DFT results

* α-Al2O3 (R-3c, No. 167), Co_Al, charge +1, spin 1/2, about C3 symmetry, nucleus: Co with 6 O at 1.86 to 1.90 Å, part of the defect and with the most spin: DD-PBE0 on HSE06 geometries (remark: not checked against measurements) quadrupole coupling eQVzz/h of ⁵⁹Co 150 MHz